DFT results

r2SCAN+rVV10 gives a short-circuited metal-insulator-metal stack (metal: Al(001), insulator: wurtzite Al₀.₆₇Sc₀.₃₃N(0001)) (8 cation planes thick, ordered alloy with zigzag chains of the rarer cation, fcc Al strained to fit the film, abrupt single-domain model, at the interface that the polarization points away from) (remark: not checked against measurements; an electrode reconstructed) an areal density of contacts from the film's Sc to the electrode's Al of 12.1 per nm², a shortest length of contacts from the film's Sc to the electrode's Al of 2.92 Å and a mean length of contacts from the film's Sc to the electrode's Al of 3.10 Å.